the gas-phase abstraction Si(CH3)4 + O → Si(CH2)(CH3)3 + OH by PW6B95-D3(BJ)//ωB97X-D3(BJ) (remark: the same calculation in ωB97M-V missed its lab check on activation energies) → TS enthalpy relative to isolated reactants (triplet surface, T = 298 K) 6.4 kJ/mol
the third transition state in the aqueous cleavage of the Si-O bond of SiF-O at a bridgehead of the cage Si(OSiH2O)3SiH (a cluster model of SiO2) by HF, 3 further explicit waters, etchant at 1 mol/L, associative path; at this point: Si-O breaks by B3LYP-D4/C-PCM → Si–O(leaving group) distance 2.163 Å, imaginary frequency (absolute value) 104 cm⁻¹
a-InGaZnO₄ (6.9 OH/nm²), band of the rock of SiH3 bonded to O (mixed with the skeletal bend at SiH3 bonded to O; 2 modes per cell) at the reacting site before the step O-SiH3* + H2O → O-SiH2(OH)* + H2 (earlier: SiH3(NiPr2) binds at O-H and loses NiPr2 as HNiPr2), 1.2 nm² supercell by r²SCAN+rVV10 (remark: such values missed their lab check in r2SCAN+rVV10; one small patch, and a learned potential made the glass) → intensity-weighted mean harmonic frequency 730 cm⁻¹, harmonic frequency ω of the deuterated analog (D for H) 562 cm⁻¹
hydroxylated monoclinic HfO2(-111), with 2.3 terminal OH, 2.3 bridging OH and 2.3 H2O per nm², surface Hf atom (bonded to 6 O, and to F of the adsorbate; 1.9 Å below the adsorbate-free surface's top heavy atom; one of 2 alike) beside reacted NF3 (split into FNO (with O from the slab, with no bond to the surface) and 2 × F (on Hf)), coverage 0.76 per nm² by PBEsol ΔSCF on r²SCAN+rVV10 geometries (remark: its lab check passed, but had no case like this; other products may be lower; less sure for a transition metal in a compound) → Hf 4f7/2 binding energy shift relative to the substrate peak 0.13 eV
hexagonal lanthanum(III) oxide, zirconium–vacancy complex (ZrLa–VO), charge 0, spin 1/2, on the O site with 4 La at a mean 2.39 Å, about Cs symmetry, nucleus: O with 1 Zr at 2.06 Å and 3 La at 2.37 to 2.46 Å, 2.06 Å from the atom with the most spin, mean of 2 alike by r²SCAN on HSE06 geometries (remark: this charge is never the stable one) → atomic spin population (Voronoi partitioning) 0.050 electrons
bare Al(111), ordered monolayer of the alkyne C20H38 (R-C≡CH → RCC* + ½ H2, R = octadecyl), 4.15 molecules per nm², 2 per cell by rev-vdW-DF2 (remark: not checked against measurements; a thicker slab binds a little more weakly) → per-molecule reaction energy ΔEr (from the uncoated surface and gaseous reactant, ΔEr < 0 favorable) -2.01 eV, monolayer formation energy per unit area from the uncoated surface and the gas (negative if favourable) -8.3 eV/nm²
(010)-oriented monoclinic HfO₂ between two (001)-oriented TiN electrodes with O added at an areal density of 7.5 nm⁻², Hf atom (bonded to 7 O at 2.01 to 2.30 Å; 3.1 Å from the defect's centre; 3.1 Å into the monoclinic HfO2(010) from the electrode's outer plane) at interstitial H (2.1 Å into the monoclinic HfO2(010) from the electrode's outer plane) in a stack by r²SCAN ΔSCF (remark: atoms' shifts narrowly missed their lab check; one small model of the interface; the frozen core made Hf's shifts 21% too large in test molecules) → ΔBE (Hf 4f, same atom, with defect minus without) 0.35 eV
α-aluminium oxide in R3̄c, rhodium dopant on an aluminum site (RhAl), charge +1, spin 1/2, about C1 symmetry, nucleus: Al with 6 O at 1.82 to 2.05 Å, 2.7 Å from the atom with the most spin by r²SCAN on HSE06 geometries → ²⁷Al nuclear quadrupole coupling constant (NQCC) 6.23 MHz, atomic spin population (Voronoi partitioning) 0.002 electrons
F-passivated Si(111) slab, one F per top Si atom, with 5.2 F per square nanometre adsorbed on it, surface unit cell of 1.15 nm² by r²SCAN+rVV10 (remark: a rebuilt layer, which a real surface needn't reach; from a provisional projection) → pre-modification mean ICOHP of the Si-Si back bonds that survive, at surface Si that becomes bonded to 1 added F -5.67 eV, mean ICOHP of remaining silicon–silicon back bonds after the modification at surface Si attached to 1 added F -5.67 eV
OH-terminated amorphous Ta₂O₅ (4.7 OH nm⁻²), reaction O-H* + O-Hf(C5H5)(NMe2)2* → (O)2Hf(C5H5)(NMe2)* + HNMe2 (later ligand exchange; following O-H* + HfCp(NMe2)3 → O-Hf(C5H5)(NMe2)2* + HNMe2; the grafted Hf is bonded to one O of the surface), 1.27 nm² surface cell by r²SCAN+rVV10 (remark: one patch of a glass that a learned potential made; the starting surface has a lower form) → computed initial band gap Eg of the thin slab with its surface states 2.78 eV, computed band gap Eg of the thin slab with surface states at the transition-state geometry 3.06 eV
monoclinic ZrO₂(1̄11) hydroxylated to 4.5 bridging OH/nm², reaction O-H* + Zr(OtBu)4 → O-Zr(OtBu)3* + tBuOH (first ligand exchange), 1.33 nm² surface cell by r²SCAN+rVV10 (remark: charges from the smooth valence density) → effective Bader charge at the TS geometry of the H atom taking part in the reaction 0.65 e, effective Bader charge at the TS geometry of the Zr atom taking part in the reaction 2.67 e
O_i in a-In-Ga-O (In:Ga = 1:1), site where the defect resides as a peroxide in charge state 0, first O coordinated by In (2.26, 2.31, 2.41 Å), second O by In (2.16, 2.30 Å), Fermi level at the conduction band minimum, relative to ½O₂ by r²SCAN (remark: a learned potential made the glass; not checked against measurements, and a related check on crystals missed; one site in one model) → defect formation energy, q = 0 0.88 eV, defect formation energy, q = -2 -1.11 eV